Calculated properties

formula & symmetry & case & functional & remark & m$_e$* [mₑ] & expt. \\
\hline
ZnCdC$_2$N$_4$ & R$\bar{3}$m, rhombohedral & 1/1 superlattice & r2SCAN+D3(BJ) & - & 0.69 & - \\
zircon-type TiSiO$_4$ & - & - & r²SCAN & doubtful & 4.84 & - \\
Hg$_2$Zn$_3$MgTeSSe$_4$ & Cm, No. 8 & (1+1) SL & r²SCAN & - & 0.10 & - \\
Hg2Mg4S2Te3Se & Cm & - & optB88-vdW & - & 0.09 & - \\
LiAuS & Cmcm, orthorhombic & - & rSCAN & - & 0.50 & - \\
CsSbS$_2$ & R3m, rhombohedral & - & r²SCAN & - & 0.25 & - \\
LiAgP$_2$ & Cc, monoclinic & - & r²SCAN & doubtful: the gap is so narrow that the bands may be inverted & 0.45 & - \\
Sn$_2$Sb$_2$O$_4$ICl & Amm2, orthorhombic & - & MS2 & - & 0.39 & - \\
CsAgCdSe$_2$ & I$\bar{4}$m2, tetragonal & - & HSE06 & - & 0.20 & - \\
tetragonal BaTiO3 & P4mm & - & r²SCAN & doubtful & 0.67 & electron mass 6.5 m_e \\
ZnCN2 & R-3m & - & BEEF-vdW & - & 0.63 & - \\
InGaV$_2$O$_8$ & P2, monoclinic & 1/1 superlattice & BEEF-vdW & - & 1.72 & - \\
chalcopyrite CuGaTe$_2$ & - & - & PBEsol & - & 0.04 & - \\
KInAs & C2/m, monoclinic & - & r²SCAN & doubtful & 0.19 & - \\
Rb$_2$K$_2$AgAuP$_2$ & C2, monoclinic & 1/1 superlattice & PBEsol+D3(BJ) & - & 0.35 & - \\
Sr$_2$CuBi & Fm$\bar{3}$m, cubic & - & mBJ & doubtful: the gap is so narrow that the bands may be inverted & 0.16 & - \\